{"compound": "rhombohedral potassium thallium tin bromide (K₃Tl₃SnBr₈)", "space_group": "No. 166", "method": "HSE06 hybrid DFT", "calculated smallest direct gap [eV]": 3.73, "calculated fundamental gap including spin–orbit effects [eV]": 3.53, "calculated spin-orbit-corrected direct band-gap energy [eV]": 3.58}
{"compound": "monoclinic C₁₂H₁₅Cl₂O₄P", "space_group": "No. 4", "method": "HSE06 hybrid DFT", "calculated smallest direct gap [eV]": 5.16, "calculated fundamental gap including spin–orbit effects [eV]": 5.14}
{"compound": "tetragonal Cs₂GeCl₄", "space_group": "No. 139", "method": "HSE06 hybrid DFT", "calculated smallest direct gap [eV]": 2.13, "calculated fundamental gap including spin–orbit effects [eV]": 2.08}
{"compound": "YIn2AlSe6", "space_group": "C2/c", "method": "HSE06 hybrid DFT", "calculated smallest direct gap [eV]": 2.17, "calculated fundamental gap including spin–orbit effects [eV]": 2.06}
{"compound": "triclinic lanthanum technetium oxide (La₂Tc₂O₉)", "space_group": "No. 2", "method": "HSE06 hybrid DFT", "calculated smallest direct gap [eV]": 1.01}
{"compound": "monoclinic Ba₆O₅Se", "space_group": "No. 12", "method": "r2SCAN meta-GGA", "calculated smallest direct gap [eV]": 2.55}
{"compound": "Na2Al2Se3S", "space_group": "C2", "method": "HSE06 hybrid DFT", "calculated smallest direct gap [eV]": 3.91, "calculated fundamental gap including spin–orbit effects [eV]": 3.87}
{"compound": "RbKAgAs", "space_group": "P21/m", "method": "HSE06 hybrid DFT", "calculated smallest direct gap [eV]": 1.88, "calculated fundamental gap including spin–orbit effects [eV]": 1.81}
{"compound": "Ba3InSb3", "space_group": "Cmce", "method": "HSE06 hybrid DFT", "calculated smallest direct gap [eV]": 0.70, "calculated fundamental gap including spin–orbit effects [eV]": 0.51, "calculated spin-orbit-corrected direct band-gap energy [eV]": 0.51}
{"compound": "monoclinic C₅H₈N₁₀", "space_group": "No. 4", "method": "HSE06 hybrid DFT", "calculated smallest direct gap [eV]": 4.64, "calculated fundamental gap including spin–orbit effects [eV]": 4.63}
{"compound": "NaLaP2O7", "space_group": "Pnma", "method": "HSE06 hybrid DFT", "calculated smallest direct gap [eV]": 7.14, "calculated fundamental gap including spin–orbit effects [eV]": 7.11}
{"compound": "trigonal sodium lithium magnesium oxide (NaLiMgO₂)", "space_group": "No. 156", "method": "HSE06 hybrid DFT", "calculated smallest direct gap [eV]": 4.64, "calculated fundamental gap including spin–orbit effects [eV]": 4.63}